compound & case & theory & remark & E$_{rxn}$ (product minus isolated reactants) [eV] \\
\hline
H/Si$_{0.5}$Ge$_{0.5}$(100)-(2×1) at a coverage of one H on each dimer atom & etch step (*Ge)(*GeH)(*Si)SiH + H(g) → (*Ge)(*GeH)SiH2 + *Si• (H• breaking the Si-Si back bond), at a site with one Si that starts bonded to H at 1.49, Si at 2.36, Ge at 2.40 and Ge at 2.45 Å, whose 2.36 Å bond breaks, 1.22 nm² cell & r2SCAN+rVV10 & not checked against measurements; one random arrangement of the alloy & -1.03 \\